1. ZrTaCoSi2 in I-4m2, (100) surface, 3.8 Å film: DFT-PBEsol mean distance to the nearest neighbour 2.459 Å, distance between the film's outermost nuclei 3.019 Å, shortest distance between two atoms 2.360 Å
2. Ag2Cu4Al intermetallic in No. 160, (11-20)-oriented surface, 5.5-Å-thick slab: DFT-r2SCAN mean distance to the nearest neighbour 2.479 Å, distance between the film's outermost nuclei 4.407 Å, shortest distance between two atoms 2.389 Å
3. Cs5AuAs2 (cesium gold arsenide) in No. 166, (11-20)-oriented surface, 9.2-Å-thick slab: DFT-HSE06 mean distance to the nearest neighbour 3.145 Å, distance between the film's outermost nuclei 7.284 Å, shortest distance between two atoms 2.514 Å
4. Ni3Ti-type ZrPd3, (0001)-oriented surface, 20.7-Å-thick slab: DFT-r2SCAN mean distance to the nearest neighbour 2.779 Å, distance between the film's outermost nuclei 18.52 Å, shortest distance between two atoms 2.741 Å